Simulation summary

formula & space group & method & elastic constant (C46) [GPa] \\
\hline
Sr2LaInTe4 & P2/m & r²SCAN+rVV10 & 13.1 \\